mBEEF gives As$_{3}$PTe$_{6}$ (Cm) (remark: doubtful: it includes the strain energy of another functional's geometry) an energy of mixing from As2Te3 and P2Te3 in the C2/m structure of -1.352 meV/atom.